Calculated properties

| Crystal | Space group | Case | Functional | Energy of substitution [eV] |
|---|---|---|---|---|
| manganese cobalt germanide (MnCo2Ge) | Fm-3m | Mg_Ge, 1 of 8 replaced | GGA-PBEsol | 1.23 |